Simulation summary

Formula & Symmetry & System & Theory & D(E) averaged from about 0.2 eV below to about 0.2 eV above E$_F$ [states/eV per atom] \\
\hline
Nb-Ni-Al compound NbNiAl$_2$ & No. 59 & fixed NbNiCu$_2$ cell & BLYP & 0.656 \\